With r²SCAN+rVV10, we obtain for AlPS4 (space group I222) a net magnetic moment of 0.00 μB/atom. Calculations on Co(CO3)F (space group C2/c) with r²SCAN+U+rVV10 yield a formation energy of -1.40 eV/atom. With r²SCAN+rVV10 fit to orders, Monte Carlo, we obtain for CrTeI (space group R3m) an ordering temperature by the fit to orders of 196 K. Calculations on CoHfSnO6 (space group P-1) with r²SCAN+U+rVV10 yield a volume of 11.5 Å³/atom. Calculations on Mg3Ni3Rh8Ga2 (space group Pm-3m) (u: 1.0, j: 0.1, double counting: fixed, kelvin: 600) with PBEsol+DMFT at 600 K with U = 1 eV, J = 0.1 eV and a fixed double counting yield a magnetic ions' share of the states at the poorer edge of the gap by DMFT, taken as 0 if there is no gap or a wide band sets it of 0.00 %. With r²SCAN, we obtain for tetragonal LiYO2 (space group I41/amd) an electronic permittivity by r2SCAN of 3.53. With r²SCAN, we obtain for SiP2O7 (space group P2_1) a formation energy of -2.49 eV/atom. Calculations on YMgRh2IrZn (space group Cmc2_1) with r²SCAN yield a shear modulus of 37 GPa and a Young's modulus of 102 GPa. Calculations on Cs2SrSnI6 (space group P2_1/m) with r²SCAN yield a calculated band gap of 2.32 eV. With r²SCAN+rVV10, we obtain for LaBi3O6 (space group I4/mmm) a formation energy of -1.90 eV/atom. Calculations on Pt2Ga2Te5 (space group P-3m1) (spin polarization neglected) with r²SCAN+rVV10 yield a density of 8.03 g/cm³, a cohesive energy of 3.83 eV/atom and a states at Fermi level of 0.139 per eV per atom. With r²SCAN+rVV10, we obtain for CrPoI (space group F-43m) a bulk modulus of 27 GPa.